{"formula": "antiperovskite Ti3InC", "sg": "Pm-3m", "case": "r2SCAN structure", "xc": "HSE06 + Boltzmann transport with a constant relaxation time", "remark": "the same calculation in r2SCAN missed its lab check on Hall coefficients for a constant mean free path", "low-field Hall coefficient R0 at T = 295 K [×10⁻¹⁰ m³/C]": 2.13}
{"formula": "Ba5Al5Pb", "sg": "P-6m2", "case": "r2SCAN structure", "xc": "r2SCAN with spin–orbit coupling + Boltzmann transport with a constant mean free path", "remark": "the same calculation in r2SCAN missed its lab check", "ordinary low-field Hall coefficient RH for B ∥ a at 295 K (negative for electrons) [×10⁻¹⁰ m³/C]": 11.4, "initial slope dρ_H/dB of the ordinary Hall resistivity at 295 K for B ∥ c (negative if electron-like) [×10⁻¹⁰ m³/C]": -5.22, "low-field ordinary Hall constant at 295 K, averaged over field directions (positive if hole-like) [×10⁻¹⁰ m³/C]": 5.86}